First-principles data

r²SCAN+rVV10 gives spinel MgIn2S4 (100) with a fcc Al (100) overlayer a minimum interfacial distance of 2.31 Å and an interface dipole barrier of -0.544 eV.

r²SCAN+rVV10 gives cubic ErNiSb (100) with a tetragonal TaMoN (001) overlayer a minimum interfacial distance of 1.82 Å and an interface dipole barrier of -0.824 eV.

r²SCAN+rVV10 gives defect chalcopyrite ZnIn2Te4 (100) with a trigonal Ag2F (01-11) overlayer a minimum interfacial distance of 2.72 Å and an interface dipole barrier of -0.871 eV.

r²SCAN+rVV10 predicts that orthorhombic InS (101) with a hcp Tl (0001) overlayer has a minimum interfacial distance of 3.01 Å and an interface dipole barrier of -0.861 eV.

r²SCAN+rVV10 gives Pm-3m Ba3SnO(110) on C2/m Lu2Si2O7(110) a minimum interfacial distance of 2.56 Å and an interface dipole barrier of -0.706 eV.

r²SCAN+rVV10 predicts that rhombohedral CdCN2 (01-12) with a hexagonal WN (10-10) overlayer has a minimum interfacial distance of 2.12 Å and an interface dipole barrier of 0.927 eV.

r²SCAN+rVV10 gives cubic La2O3 (110) with a hexagonal Sc5Si3 (10-10) overlayer a minimum interfacial distance of 2.03 Å and an interface dipole barrier of 2.40 eV.

r²SCAN+rVV10 predicts that tetragonal Ba2CaWO6 (101) with a TaN (10-10) [P-62m] overlayer has a minimum interfacial distance of 2.02 Å and an interface dipole barrier of 3.43 eV.

r²SCAN+rVV10 gives R-3m PdCoO2(0001) on Fd-3m Si(100), fit 3 a minimum interfacial distance of 2.22 Å and an interface dipole barrier of -0.208 eV.

r²SCAN+rVV10 predicts that cubic Ho2O3 (110) with a fcc Cu (100) overlayer has a minimum interfacial distance of 2.01 Å and an interface dipole barrier of 2.16 eV.

r²SCAN+rVV10 gives tetragonal ZnSnAs2 (100) with an orthorhombic V3B4 (001) overlayer a minimum interfacial distance of 2.28 Å and an interface dipole barrier of 0.244 eV.

r²SCAN+rVV10 predicts that tetragonal Zn3P2 (001) with a fcc Al (100) overlayer has a minimum interfacial distance of 2.38 Å and an interface dipole barrier of 0.269 eV.